As measured, In2Ge2O7 (C2/m) has a band gap of 4.43 eV. Within HSE06, indium germanate (In₂Ge₂O₇) (P2₁/c, No. 14) is found to have a computed band gap of 3.75 eV.
BaAu2Bi2 (P21/m) was studied in HSE06 with spin-orbit coupling, where its computed band gap equals 0.00 eV.